Computed values

Q: What does HSE06 give for Al2Ga3PAs4 [R3m, no. 160] (-1.6% [11-20] uniaxial strain)?
A: The lowest ω_opt(Γ) (< 0 if imaginary) is 48.59 cm^-1.